Computed values

With DFT-PBEsol, we obtain for Sn2SiGeO8 (Immm, no. 71) a me* of 0.22 m0.
With DFT-PBE, we obtain for N at the C position in TaSiC2 (P-4m2, no. 115) (1 in 16) a substitution energy of -1.5 eV.
Calculations on a (100) slab of Rb5Sr2Bi3 (I4/mmm, no. 139) (11.7 Å film) with DFT-PBEsol yield an ionisation energy of 2.5 eV.
With DFT-PBEsol, we obtain for Bi at the Ge position (site 6 of 6) in Ge3C (P3m1, no. 156) (1 in 24) a substitution energy of 1.6 eV.
With DFT (r2SCAN), we obtain for K2WCl6 (Fm-3m, no. 225) an E_form of -1.5 eV per atom. As measured, it has a formation enthalpy of -1380 kJ/mol (single crystal, 298 K).
Calculations on the neutral Ac vacancy in Ac3In (P6_3/mmc, no. 194) (24-atom cell, Ac-rich) with SevenNet-l3i5 (machine-learned potential) yield an E_f of 0.4 eV.
With PET-OMat-S (machine-learned potential), we obtain for SnSiGe2 (Cm) an E_form of 0.1 eV per atom.
With DFT-PBEsol, we obtain for a (0001) slab of WSn2 (P6_222, no. 180) (10.0 Å film) a workfunction of 4.3 eV.